Computed values

crystal, space group, system, functional, "d_min(Ge–P), q = -1 [Å]", "Ge displacement from the ideal lattice site, charge state -1 [Å]"
ordered In0.25Al0.75P, "P-43m, #215", "Ge substituting for Al, ordered phase of the alloy", DD-RSH-CAM, 2.53, 0.03